DFT results

According to vdW-DF-C09, the titanium molybdenum germanide TiMoGe (I4/mmm) has a density of states within about 0.2 eV of the Fermi level of 0.674 states/eV per atom.
At the r²SCAN+rVV10 level, the manganese cobalt selenide MnCoSe2 (P-4m2) (remark: doubtful: it relaxed to a cell whose proportions differ from the given one's by over 8%) shows a density of states within about 0.2 eV of the Fermi level of 0.670 states/eV per atom, a mean Fermi velocity of 2.435 10⁵ m/s, a spin polarisation near the Fermi level of -7.55 % and a largest spin moment on one atom of 4.240 μB.